{"compound": "CaZnCl₄ (calcium zinc chloride)", "system": "two-dimensional (2D) nanosheet", "method": "DFT (PBE)", "ionisation energy [eV]": 7.94}
{"compound": "Pb₂Sn₂I₇Br", "system": "two-dimensional (2D) nanosheet, strained +4% along both in-plane axes", "method": "HSE06 hybrid DFT", "ionisation energy [eV]": 6.78}
{"compound": "MoSeTe", "system": "two-dimensional (2D) nanosheet, uniaxial strain of -0.75% in the sheet plane, transverse to the shortest primitive vector", "method": "DFT (PBE)", "remark": "doubtful", "ionisation energy [eV]": 5.49}
{"compound": "In₂TaNbP₄Br₄", "system": "two-dimensional (2D) nanosheet", "method": "DFT-LDA", "remark": "doubtful", "ionisation energy [eV]": 6.11}
{"compound": "Sn2ZrPtS4Se4", "system": "sheet, +1.5% uniaxial strain in its plane, at right angles to a shortest lattice vector", "method": "r2SCAN meta-GGA", "ionisation energy [eV]": 6.25}
{"compound": "NbOI₂", "system": "two-dimensional (2D) nanosheet", "method": "AM05", "remark": "doubtful", "ionisation energy [eV]": 4.94}
{"compound": "WSSe", "system": "sheet", "method": "AM05", "remark": "doubtful", "ionisation energy [eV]": 5.14}
{"compound": "Zr₄SSe₇", "system": "two-dimensional (2D) nanosheet, strained +3% along both in-plane axes", "method": "DFT (PBE)", "ionisation energy [eV]": 5.91}
{"compound": "Sn₂SSe₃", "system": "two-dimensional (2D) nanosheet", "method": "r2SCAN meta-GGA", "remark": "doubtful", "ionisation energy [eV]": 6.37}
{"compound": "AsSbSe₃", "system": "two-dimensional (2D) nanosheet", "method": "DFT (PBEsol)", "remark": "doubtful", "ionisation energy [eV]": 5.27}
{"compound": "WRe₂S₃Se₃", "system": "two-dimensional (2D) nanosheet", "method": "DFT (PBEsol)", "remark": "doubtful", "ionisation energy [eV]": 4.49}
{"compound": "SnZrF₆ (tin zirconium fluoride)", "system": "two-dimensional (2D) nanosheet, strained +0.5% along both in-plane axes", "method": "DFT (PBE)", "ionisation energy [eV]": 6.98}
{"compound": "GeTe", "system": "two-dimensional (2D) nanosheet", "method": "HSE06@PBE", "ionisation energy [eV]": 4.10}
{"compound": "PtSe₂ (platinum selenide)", "system": "two-dimensional (2D) nanosheet", "method": "HSE06 hybrid DFT", "ionisation energy [eV]": 6.15}
{"compound": "HfTiSe₄ (hafnium titanium selenide)", "system": "two-dimensional (2D) nanosheet, strained +2.25% along both in-plane axes", "method": "PW91", "ionisation energy [eV]": 5.58}
{"compound": "ZrNBr", "system": "two-dimensional (2D) nanosheet, strained -2% along both in-plane axes", "method": "DFT (PBEsol)", "ionisation energy [eV]": 6.22}